First-principles data

| Crystal | Symmetry | Functional | Result |
|---|---|---|---|
| MgAu2Zn | No. 225 | r2SCAN | elastic stiffness C11 122 GPa; elastic stiffness C12 106 GPa; elastic stiffness C44 54.8 GPa |
| ZrRu3B2 | No. 191 | r2SCAN | elastic stiffness C11 411 GPa; elastic stiffness C12 216 GPa; elastic stiffness C13 175 GPa; elastic stiffness C33 447 GPa; elastic stiffness C44 138 GPa |
| Ti3Ni2Rh2 | C2/m | r2SCAN | elastic stiffness C46 -17.0 GPa |
| LiFeP2O7 | No. 4 | r2SCAN+U | elastic stiffness C11 147 GPa; elastic stiffness C12 39.1 GPa; elastic stiffness C13 47.0 GPa; elastic stiffness C22 123 GPa; elastic stiffness C23 49.0 GPa; elastic stiffness C33 130 GPa |
| Ca9O2F14 | No. 147 | r2SCAN | elastic stiffness C11 130 GPa; elastic stiffness C12 55.0 GPa; elastic stiffness C13 60.6 GPa; elastic stiffness C33 117 GPa; elastic stiffness C44 38.2 GPa; elastic stiffness C14 -1.3 GPa |
| K2U3Te4O18 | No. 2 | r2SCAN | elastic stiffness C45 -1.2 GPa; elastic stiffness C46 -4.2 GPa; elastic stiffness C56 4.5 GPa |
| WP5O15 | No. 11 | r2SCAN+U+rVV10 | elastic stiffness C46 -2.9 GPa |
| SrAuTeO6 | No. 5 | r2SCAN | elastic stiffness C11 191 GPa; elastic stiffness C12 96.3 GPa; elastic stiffness C13 56.1 GPa; elastic stiffness C22 205 GPa; elastic stiffness C23 57.4 GPa; elastic stiffness C33 99.2 GPa |
| MgPtAu | No. 8 | r2SCAN | elastic stiffness C46 3.6 GPa |
| Zr2Al3 | No. 43 | r2SCAN | elastic stiffness C44 77.7 GPa; elastic stiffness C55 84.7 GPa; elastic stiffness C66 55.4 GPa |
| Ba2Ag2Zn3 | No. 12 | r2SCAN | elastic stiffness C44 18.0 GPa; elastic stiffness C55 8.0 GPa; elastic stiffness C66 11.6 GPa; elastic stiffness C15 -1.6 GPa; elastic stiffness C25 1.2 GPa; elastic stiffness C35 -0.8 GPa |
| LiTiSi2O6 | C2/c | r2SCAN+U | elastic stiffness C44 72.2 GPa; elastic stiffness C55 61.7 GPa; elastic stiffness C66 63.0 GPa; elastic stiffness C15 16.5 GPa; elastic stiffness C25 10.2 GPa; elastic stiffness C35 1.3 GPa |